Within ωB97X-D3(BJ), gaseous InH3(C2H4)⁺ (doublet, rearranged, cation of: (ethylene)trihydridoindium) is found to have a ZPVE of 2.045 eV.

A C atom (bonded to H and 2 O) of intact adsorbed HCOOH on amorphous InGaZnO4 with 6.9 OH groups/nm² (coverage 0.86 per nm²) was studied in r2SCAN+rVV10 (remark: one small patch, and a learned potential made the glass; the surface is metastable, as it has a lower form), where its carbon–hydrogen bond length equals 1.10 Å, its smallest bonded C–O distance equals 1.24 Å, its longest C–O bond equals 1.28 Å and its height relative to the topmost heavy atom of the surface before adsorption equals 0.1 Å.

Within rev-vdW-DF2, cyclo[C(CHC)CCHCHCCH(O)]* → CCHCHCC(CHC)CHO* on Ru(10-15) (remark: not checked against measurements) is found to have a reaction energy relative to isolated adsorbed species, without coadsorbate interactions of -0.67 eV.

Within LC-ωPBE-D3(BJ)/SMD//B3LYP-D4, CH3COOH + Sn(OH)3(OSn(OH)3) → Sn(OH)3(OC(O)(CH3)) + Sn(OH)4 (aqueous phase) (undissociated molecules at 1 mol/L in pure water, no explicit solvent) (remark: checked against only a few measurements) is found to have a ΔG_rxn at 25 °C of 11.7 kJ/mol.

Within CCSD(T)//ωB97X-D3(BJ), the vapor-phase ligand metathesis of WOCl4 with Al(C2H5)3 giving WO(C2H5)Cl3 and Al(C2H5)2Cl (remark: not checked against measurements) is found to have a heat of reaction ΔH at 298 K of -92.6 kJ/mol.

C on O's site in YAG (Y3Al5O12) (Ia-3d) was studied in r2SCAN meta-GGA, where its number of unpaired electrons (q = +4) equals 0.0, its number of unpaired electrons (q = +3) equals 1, its number of unpaired electrons (q = +2) equals 0.0, its number of unpaired electrons (q = +1) equals 1, its number of unpaired electrons (q = 0) equals 0.0 and its number of unpaired electrons (q = -1) equals 1.

free-standing monolayer 1H-MoS2 with a 21.8°, S-S-bonded 5-7 tilt boundary and one adsorbed Na atom was studied in r2SCAN+rVV10 (remark: this method missed its lab check), where its binding strength at the deepest site, measured from the isolated atom (positive if bound) equals 2.64 eV, its saddle-point energy for passing through, measured from the free-atom limit equals 0.72 eV, its energy at the most stable site relative to bulk Na equals -1.51 eV, its energy change on moving one Na atom from the bulk to the transition state for crossing the sheet equals 1.85 eV, its ΔE at the most stable site, relative to an adatom on the defect-free sheet equals -1.15 eV and its energy change from an adatom on the pristine sheet to the transition state for crossing the sheet equals 2.22 eV.

Within HSE06 at r2SCAN's lattice, a C–C defect pair (C_Si–C_Si) in β-Si3N4 (P6_3/m) (charge +1, Cs symmetry, local vibrational mode: the 2nd highest of 5) is found to have a ν_harm of 1230 1/cm.

Within r2SCAN-D4//ωB97X-D3(BJ), gaseous Mn(O2CH) (name: (formato)manganese) (remark: the quintet is spin-contaminated, so the true gap may differ much) is found to have an electronic energy of the quintet state with respect to the septet state of 0.85 eV.

Within ωB97M(2)//PBE0-D3(BJ), the gas-phase reaction NbF5 → NbF4 + F (remark: not checked against measurements) is found to have a ΔH_rxn at 298 K of 515.5 kJ/mol.

Si solute at the Σ13 (320)/[001] symmetrical tilt grain boundary of fcc Cu (one solute atom per 0.69 nm²) was studied in DFT (PBEsol) (remark: only its sign in r2SCAN was checked against measurements), where its change in Griffith work of interfacial separation per solute atom (Rice-Wang, negative if embrittling), solute kept at the site where cleavage finds it equals 0.02 eV.

Within ωB97M-V/SMD//B3LYP-D4, the second transition state in the aqueous cleavage of the Si-O bond of SiH3-OSiH3 (a cluster model of hydrogen silsesquioxane) by HF with H3O⁺ (3 further explicit waters, etchant at 1 mol/L, its parts already together, associative path; at this point: H transfer) is found to have a Wiberg index of the scissile Si–O bond to the leaving group of 0.43, an IAO partial charge of the central Si of 1.03 e and a partial charge on the leaving oxygen from intrinsic atomic orbital analysis of -0.94 e.

oxygen vacancy with incorporated nitrogen near the interface between amorphous Al2O3 and the amorphous InGaZnO4 beneath it (0.4 Å into the amorphous Al2O3 from interface 2) was studied in HSE06 hybrid DFT (remark: one site in one model), where its M_tot (spin) for charge state 0 equals 1 μB, its nearest-neighbor distance of the N atom, to Al, charge state 0 equals 1.856 Å, its IAO-based partial atomic charge on N at total charge 0 equals -0.76 e and its largest Hirshfeld atomic magnetic moment, on N, in charge state 0 equals 0.67 μB.

Within r2SCAN meta-GGA, an ordered alloy with C on 1 of 8 Ga sites in GaAs (F-43m) (neutral Ga7CAs8 cell of symmetry F-43m, in shear on (111) along [11-2], other stresses relaxed) is found to have a bond distance r_Ga–As (bond with the largest elongation, shear strain 17.5%) of 2.521 Å, a bond distance r_Ga–As (bond with the largest elongation, shear strain 21%) of 2.537 Å, a bond distance r_Ga–As (bond with the largest elongation, shear strain 24.5%) of 2.561 Å, a bond distance r_Ga–As (bond with the largest elongation, shear strain 28%) of 2.598 Å, a bond distance r_Ga–As (bond with the largest elongation, shear strain 31.5%) of 2.647 Å and a bond distance r_Ga–As (bond with the largest elongation, shear strain 35%) of 2.720 Å.

Within ωB97X-D3(BJ), the gas-phase protolysis transition state [MoF6···CH3CH(CH3)OH]‡ leading to Mo(CH3CH(CH3)O)F5 + HF (singlet path) is found to have a distance between the Mo and F atoms of the bond being broken of 2.24 Å, a Mo-F Mayer bond order (breaking bond) of 0.48, a distance between the H and O atoms of the bond being broken of 1.27 Å, a H-O Mayer bond order (breaking bond) of 0.34, a Mo···O separation in the nascent bond of 2.01 Å and a Mayer bond order between the bond-forming Mo and O atoms of 0.79.

Within transition-state theory with Eckart tunneling on PBE0-D3(BJ)//ωB97X-D3(BJ), the oxidative addition reaction Rh(CH2CHCH2)(CO)2 + CH3CH2I → Rh(CH2CHCH2)(C2H5)I(CO)2 in the gas phase (remark: the same calculation in ωB97M-V missed its lab check on rates; may be far slower at low pressure; backside and radical paths weren't searched) is found to have a log10 k at 100 °C (high-pressure limit, k in cm³ molecule⁻¹ s⁻¹) of -34.6, a log10 k at 200 °C (high-pressure limit, k in cm³ molecule⁻¹ s⁻¹) of -30.5, a log10 k at 300 °C (high-pressure limit, k in cm³ molecule⁻¹ s⁻¹) of -27.8 and a log10 k at 400 °C (high-pressure limit, k in cm³ molecule⁻¹ s⁻¹) of -25.9.

Within r2SCAN meta-GGA, Ca-substituted wurtzite Al0.75Sc0.25N, 18.8% on cation sites, with 6.25% of N sites vacant to compensate (stress-free, one quasi-random Al27Sc12Ca9N45 cell, single domain) (remark: not checked against measurements) is found to have a C11 of 199 GPa, a C12 of 117 GPa, a C13 of 106 GPa, a C33 of 149 GPa and a C44 of 100 GPa.

an isolated neutral Ir–Tl atom pair (lowest electronic state found, spin-unrestricted) was studied in scalar-relativistic MP2 (remark: unlike r2SCAN's), where its net unpaired electron count at an internuclear distance of 0.45 Å equals 2.

Be on In's site at the I2 stacking fault on (0001) in InN (P63mc) (charge -1) was studied in r2SCAN meta-GGA (remark: not checked against measurements), where its dopant segregation energy at the site closest to the fault plane, taken from the side of the polar fault with the lower dopant energy, negative values meaning segregation is favored equals 0.119 eV and its minimum segregation energy over sites near the planar fault, for the side of the polar fault on which the defect has the lower energy, negative if bound to the fault equals 0.011 eV.

An O atom (bonded to 2 In and 1 Zn; 3.76 Å from the defect) at interstitial H (charge +1; as a hydroxyl; nearest metals Zn at 2.5 Å, In at 2.5 Å, Zn at 2.7 Å, In at 2.8 Å and Ga at 3.5 Å) in amorphous In-Ga-Zn oxide (In:Ga:Zn = 3:1:2) was studied in LAK on r2SCAN geometries (remark: such values missed their lab check; a learned potential made the glass; includes a lasting rearrangement of the glass), where its ¹⁷O quadrupole coupling C_Q (eQV_zz/h) equals 5.06 MHz.

Within HSE06 ΔSCF on r2SCAN+rVV10 geometries, an O atom (in ClMoO2; bonded to Mo, and to La of the surface; one of 2 alike) of the adsorbed product of the step MoO2Cl2 → MoO2Cl* + Cl* on clean h-La2O3(0001) surface (coverage 0.83 per nm²) (remark: not checked against measurements; the product may have lower forms; a little less sure, as it converged slowly) is found to have an O 1s BE shift (reference: O attached to Mo in MoO2Cl2 vapor) of -4.10 eV.

Ir grown pseudomorphically on Pt(110) (3 monolayers) was studied in r2SCAN+rVV10 (remark: the program warned about an electronic state; the slab's magnetism may be an artefact), where its vacuum level relative to the Fermi level equals 4.88 eV, its minimum interatomic distance between the first monolayer and substrate Pt equals 2.72 Å, its QTAIM (Bader) charge per atom of the first layer equals 0.10 e, its magnitude of the topmost atomic layer's Hirshfeld magnetic moment per atom (spin only) equals 0.22 μB and its surface d-band center vs. EF, top layer equals -2.15 eV.

The initial uptake of (ethylcyclopentadienyl)(pyrrolyl)ruthenium with no inhibitor on bare Ru(0001) vs. a-Ta2O5 (4.7 OH/nm²) (precursor at 10 Pa) was studied in transition-state theory on r2SCAN+rVV10 (no better than guessing on published processes) (remark: this method missed its lab check on sticking probabilities; first steps on ideal surfaces, not a film's selectivity; one patch of a glass that a learned potential made; the limits are for a further step that takes 1 s or no time; the slab has a lower form; this approach missed its lab check on selectivity; uptake on Ru(0001) may be too high; uptake on Ta2O5 may be too high), where its lower bound on log10 of the ratio of uptake rates, Ru(0001) to Ta2O5, at 250 °C equals 0.0, its lower bound on log10 of the ratio of uptake rates, Ru(0001) to Ta2O5, at 350 °C equals 0.0, its upper limit of log10(R_Ru(0001)/R_Ta2O5) for uptake at 250 °C equals 1.0 and its upper limit of log10(R_Ru(0001)/R_Ta2O5) for uptake at 350 °C equals 1.2.

Within r2SCAN + Boltzmann transport with a constant mean free path, Al5Ni2Zr (I4/mmm) (r2SCAN structure) (remark: this method missed its lab check; so anisotropic that a polycrystal's value can lie far from the mean) is found to have a weak-field ordinary Hall coefficient at 295 K with the magnetic field along the a axis of 3.35 ×10⁻¹⁰ m³/C, an ordinary weak-field Hall coefficient at 295 K with the field along the c axis (negative for electron-like carriers) of 1.06 ×10⁻¹⁰ m³/C and an ordinary RH at 295 K (low-field limit, directional average, negative if electron-like) of 2.58 ×10⁻¹⁰ m³/C.

Within r2SCAN+rVV10, initially bare α-Al2O3(0001), after adsorbing 0.7 HBr per nm² (1.37 nm² cell) (remark: from a provisional projection) is found to have an average O-Al back-bond ICOHP before surface modification (bonds that stay intact, surface O that receives 1 added H) of -5.83 eV and a mean ICOHP of the intact O–Al back bonds after modification, for surface O bonded to 1 added H of -4.02 eV.

RhLaSi3 (I4mm) (r2SCAN structure) was studied in r2SCAN with spin–orbit coupling + Boltzmann transport with a constant relaxation time (remark: the same calculation in r2SCAN missed its lab check on Hall coefficients for a constant mean free path), where its weak-field ordinary Hall coefficient at 295 K with the magnetic field along the a axis equals 1.21 ×10⁻¹⁰ m³/C, its ordinary weak-field Hall coefficient at 295 K with the field along the c axis (negative for electron-like carriers) equals 3.80 ×10⁻¹⁰ m³/C and its ordinary RH at 295 K (low-field limit, directional average, negative if electron-like) equals 2.08 ×10⁻¹⁰ m³/C.

the reaction Al(C2H5)(Cp)* → Al(Cp)* + C2H5* on Al/Sc-terminated Al3Sc(111) was studied in harmonic transition-state theory on RPBE//rev-vdW-DF2, where its log10(kf/s⁻¹) at 200 °C equals 5.7, its log10(kf/s⁻¹) at 300 °C equals 6.8, its log10(kf/s⁻¹) at 400 °C equals 7.6 and its 300 °C reverse rate constant per site at unit coverages, log10(k/s⁻¹) equals 4.4.

An O atom (bonded to 1 In and 3 Zn at 1.88 to 2.25 Å) in In-Zn-O in the amorphous phase (In:Zn at. ratio 2:1) (defect-free, quenched sample 2) was studied in LAK on r2SCAN geometries (remark: such values missed their lab check; a learned potential made the glass), where its ¹⁷O quadrupole coupling C_Q (eQV_zz/h) equals 2.16 MHz.

Within r2SCAN meta-GGA, an Ag dopant on a Ru site in AlRu (Pm-3m) is found to have a partial charge on silver from Bader analysis of -1.01 e, a local magnetic moment on Ag of 0.0 μB, a trace of the relaxation volume tensor of 3.6 Å^3, a shortest silver-aluminum distance of 2.69 Å and a shortest silver-ruthenium distance of 2.95 Å.

Within transition-state theory on optB88-vdW//r2SCAN+rVV10, tricarbonyl(cycloheptatriene)molybdenum adsorbed on a full inhibitor layer of butanethiol (bound by BuSH → C4H9S* + ½ H2; 5.9 per nm²), less one molecule per cell, on bare (110) face of molybdenum (1.54 nm² cell) (remark: not checked against measurements; with estimated vibrations) is found to have an Arrhenius activation energy of molecular desorption at 250 °C of 0.79 eV, a log10 of the molecular desorption rate constant in s⁻¹ at 150 °C of 8.5, a log10 of the molecular desorption rate constant in s⁻¹ at 250 °C of 10.3 and a log10 of the molecular desorption rate constant in s⁻¹ at 350 °C of 11.5.

Within ωB97M-V/SMD//B3LYP-D4 with no outer waters, aqueous [Ga(NH3)(H2O)5]³⁺ (octahedral, singlet) is found to have a net atomic charge of gallium from intrinsic atomic orbitals of 1.42 e, an intrinsic atomic orbital charge on the ammonia ligand of 0.33 e, an average intrinsic atomic orbital (IAO) charge per coordinated water molecule of 0.25 e and a max q_IAO(H) of 0.457 e.

Within rev-vdW-DF2, *AlH2Cl → *AlHCl + *H on the Al/Co-terminated CoAl(110) facet (remark: this method puts whole depositions too far uphill) is found to have a reaction energy relative to isolated adsorbed species, without coadsorbate interactions of -0.20 eV.